Calculated properties

Ga$_{8}$As$_{3}$PSb$_{4}$ in R$\bar{3}$m by DFT-PBEsol → density of states within about 0.4 eV of the Fermi level 0.430 states/eV per atom, energy of mixing from Ga2PSb and Ga2AsSb in the C2/m structure 3.068 meV/atom
Cu3Au-type Pt$_{3}$Sn, Sb-for-Sn substitution (SbSn), 1 out of 8 by rev-vdW-DF2 → substitution energy 0.90 eV
Rh5InAl4 in P4/mmm, (101) surface, 8.7 Å film by DFT-PBEsol → surface energy 2.56 J/m²
Ti$_{12}$NiAl$_{3}$ in P4/mmm, neutral Al vacancy (VAl) (site 2 of 2), 32 atoms/cell by DFT-r2SCAN → mean outward shift of the defect site's first shell of neighbours -0.134 Å, largest shift of a host atom 1.882 Å
Ti$_{3}$IrRhIn$_{3}$ in P3 by HSEsol → density of states within about 0.4 eV of the Fermi level 0.304 states/eV per atom
ordered ScTe$_{0.5}$S$_{0.5}$ in P6$_{3}$/mmc, (11$\bar{2}$0) slab, thickness t = 7.6 Å by DFT-r2SCAN → work function 3.36 eV
Pd$_{8}$Al$_{2}$Sb in C2/m, (100) slab, thickness t = 19.8 Å by DFT-HSE06 → calculated band gap 0.00 eV
LaRu$_{2}$GeP in I4mm, (100) slab, thickness t = 6.2 Å by DFT-HSE06 → work function 3.98 eV
LaIrGe$_{2}$, film with its surfaces parallel to the (001) planes, around 9 Å in thickness by DFT-PBEsol → density of states within about 0.2 eV of the Fermi level 0.613 states/eV per atom
LuScNb2O8 in P2 by DFT (LDA) (remark: doubtful: it includes the strain energy of another functional's geometry) → formation energy -3.48 eV per atom
Pt5In2 in Cccm, (110) surface, 11.9 Å film by DFT-HSE06 → calculated band gap 0.00 eV
BaCu$_{2}$Sb$_{2}$ in P4/nmm by DFT (LDA) → density of states within about 0.2 eV of the Fermi level 0.363 states/eV per atom
Ba$_{3}$Ir$_{4}$In$_{4}$ in I$\bar{4}$2m, neutral Ba vacancy (VBa), 33 atoms/cell by DFT-PBEsol → density of states within about 0.4 eV of the Fermi level 0.671 states/eV per atom
Ba$_{5}$Sr$_{4}$Mg in P4/mmm by PET-OMat-S (machine-learned potential) → volume 56.8 Å³ per atom
Sr$_{5}$Tl$_{3}$ in Fmmm by DFT-PBEsol → density of states within about 0.4 eV of the Fermi level 1.117 states/eV per atom
PdNb$_{2}$S$_{6}$ in C2/m, neutral H interstitial defect (H$_\text{i}$), 27 atoms/cell by PBEsol+DMFT → largest lasting moment of a d shell in the paramagnet 0.062 μB, largest instantaneous moment of a d shell 1.648 μB
CoPt in P4/nmm, (001) slab, thickness t = 21.7 Å by PBEsol+DMFT → largest lasting moment of a d shell in the paramagnet 1.251 μB, largest instantaneous moment of a d shell 1.784 μB, mass enhancement of the quasiparticles 2.831
SrCu$_{2}$Al$_{3}$ in Cmcm, neutral Cu interstitial (Cu$_\text{i}$), 24 atoms/cell by DFT-HSE06 → density of states within about 0.4 eV of the Fermi level 0.175 states/eV per atom
CsGaBr$_{4}$ in Pnma, neutral Ga vacancy (VGa), 24 atoms/cell by DFT-PBEsol → net spin moment of the cell 1 μB, largest spin moment on one atom 0.414 μB
Mn$_{2}$IrN in P$\bar{6}$m2, (11$\bar{2}$0) slab, thickness t = 9.2 Å by DFT-HSE06 (remark: doubtful) → work function 4.13 eV
Ag$_{4}$Si in P$\bar{4}$2$_{1}$c by DFT-r2SCAN → calculated band gap 0.00 eV
CsHg$_{2}$InSe$_{4}$ in I222 by DD-r²SCANH → calculated widest gap near the Fermi level 3.127 eV, calculated gap between filled and empty levels 3.127 eV
ordered Mg$_{0.5}$Hg$_{0.5}$Te in Pmn2$_{1}$, (100) slab, thickness t = 9.2 Å by DFT-r2SCAN → electron affinity 3.83 eV
Tl$_{2}$MnSnCl$_{6}$ in R$\bar{3}$ by DFT-PBEsol (remark: not the ground state) → largest spin moment on one atom 4.367 μB
Mg$_{2}$Zn$_{3}$SSe$_{4}$ in R3m, Cd-for-Mg substitution (CdMg) (site 2 of 2), 1 out of 8 by DFT-PBEsol → calculated widest gap near the Fermi level 1.472 eV, calculated gap between filled and empty levels 1.472 eV
SnZrS3 in Pnma, (010) surface, 5.5 Å film by DFT-HSE06 → ionization energy 6.29 eV
V$_{3}$Si in C2, Zn-for-Si substitution (Zn$_\text{Si}$), 1 out of 8 by DFT-r2SCAN → density of states within about 0.4 eV of the Fermi level 0.889 states/eV per atom
BiSb2Te3 in P-3m1, Se substituting for Te (next to 3 Sb), 1 in 24 by DFT (LDA) → calculated gap between filled and empty levels 0.069 eV
BaSr3O3 in R3m by DFT-PBEsol → formation energy -2.22 eV per atom
CaY$_{3}$Ni$_{8}$ in Cm, Co-for-Ni substitution (CoNi) (site 3 of 4), 1 out of 24 by DFT-r2SCAN → density of states within about 0.4 eV of the Fermi level 0.736 states/eV per atom, spin polarisation near the Fermi level -12.95 %, net spin moment of the cell 2.552 μB, largest spin moment on one atom 1.681 μB
Sr$_{2}$Rh$_{4}$AgSn$_{3}$ in P$\bar{4}$m2, neutral Ar interstitial defect (Ar$_\text{i}$), 30 atoms/cell by r²SCAN+SOC → density of states within about 0.4 eV of the Fermi level 0.455 states/eV per atom
Ru$_{3}$Co$_{2}$ in P$\bar{3}$m1, (10$\bar{1}$0) slab, thickness t = 6.8 Å by DFT-r2SCAN (remark: doubtful) → work function 4.74 eV